formula; space group; method; DOS effective mass md* of the conduction band [mₑ]; effective density of states in the conduction band at 300 K [cm^-3]; CB1–CB2 separation within the CBM spin channel [eV]; hole effective mass [mₑ]; hole density-of-states effective mass [mₑ]; effective valence band density of states (300 K) [cm^-3]
Cl6MnNaRb3; R-3m, No. 166; r²SCAN+U+rVV10; 0.46; 7.9e+18; 0.47; 2.4; 7.0; 4.6e+20
AlF8HgLi2; Cmmm, No. 65; r2SCAN meta-GGA; 11; 8.9e+20; 4.27; 1.5; 9.8; 7.6e+20